Calculated properties

Q: What does DFT-PBE give for a N_O center (site 4 of 4) in ordered Mg0.25Zn0.75O (Pm, monoclinic) (12.5% N) (remark: doubtful)?
A: The net spin magnetic moment per cell is 1 Bohr magnetons and the max. atomic spin moment ms is 0.447 Bohr magnetons.